DFT results

[r2SCAN] Fe₅Al₈ (R-3m): crystal density = 4.91 g/cm^3, signed distance to the hull of all other phases (positive above) = 53 meV/atom, cohesive energy = 4.20 eV/atom, electronic density of states at the Fermi level N(EF) = 0.28 per eV per atom
[r2SCAN] Zr5TlC4Sb (R3m): average volume per atom = 16.3 Å³/atom